Computed values

With HSE06 on r2SCAN+rVV10 geometries, we obtain for Zn/Si co-substituted wurtzite GaN with cation-site fractions of 8.33% Zn and 8.33% Si ((0001) film at 0% biaxial strain, one quasi-random Ga40Zn4Si4N48 cell, uniform polarization reversal through the layered hexagonal structure) a calculated Eg (at the transition state) of 2.97 eV.

Calculations on a single W adatom on Ge-substituted Cu(111) (Ge in 1/4 of the top layer) with transition-state theory on RPBE (remark: not checked against measurements; the adatom is metastable, as it's lower once it enters or rearranges the surface; functionals disagree on its spin; the added element's arrangement is assumed; the prefactor is assumed, and may be tenfold off; only a scale, as the barrier is under 3 kT) yield a single-path hopping rate in the most favorable direction at 100 °C of 3.9e+11 s⁻¹, a single-path hopping rate in the most favorable direction at 250 °C of 1.3e+12 s⁻¹ and a single-path hopping rate in the most favorable direction at 400 °C of 2.7e+12 s⁻¹.

Calculations on adsorbed Ir(CH2CHCH) on Ir(100) with rev-vdW-DF2 yield a net adsorbate charge (Bader partitioning of the electron density) of -0.13 e, a ΔWF on adsorption, 1.19 nm² per adsorbate of -0.76 eV and a highest adsorbate normal-mode frequency (harmonic approximation) of 3077 cm⁻¹.

Calculations on a pair made of a hafnium atom occupying a silicon lattice site and a nitrogen monovacancy (HfSi–VN) in β-Si3N4 (charge 0, spin 1/2, on the N site with 3 Si at a mean 1.73 Å, about Cs symmetry, nucleus: Hf with 4 N at 2.01 to 2.74 Å, part of the defect and with the most spin) with r2SCAN on HSE06 geometries (remark: hardly checked against measurements for such a metal; the orbital term is left out, and may be large; the isotropic part lacks core polarization) yield an isotropic hyperfine coupling constant of ¹⁷⁷Hf of 5.70 MHz and a ¹⁷⁷Hf anisotropic hyperfine parameter b (A∥ = a + 2b) of 11.7 MHz.